| formula | space group | system | theory | mean atomic volume [Å3/atom] |
|---|---|---|---|---|
| NiCu$_2$Al$_3$ | P$\bar{3}$m1 | - | PET-OMat-S (machine-learned potential) | 13 |
| In2Ga2TeSe5 | Cm | - | rVV10 | 28 |
| La6Sb2BiAs3 | C2 | - | DFT (PBEsol) | 31 |
| InGaBr$_6$ | C2 | - | rVV10 | 30 |
| MgTaIr$_2$ | Pmmm | - | hybrid DFT (HSE06) | 15 |
| InGa$_3$AsSb$_3$ | Cm | - | hybrid DFT (HSE06) | 23 |
| BeZn$_3$Te$_4$ | P$\bar{4}$m2 | (100)-plane biaxial strain: +1.2% | DFT (PBEsol) | 27 |
| Mg$_5$ZnO$_6$ | P$\bar{3}$m1 | (0001)-plane biaxial strain: +2.25% | PET-OMat-S (machine-learned potential) | 10 |